Computed values

Sr2Si5N8 (Pmn2_1) | r2SCAN, of the electrons alone, at long wavelengths | birefringence: 0.020 | refractive index: 2.065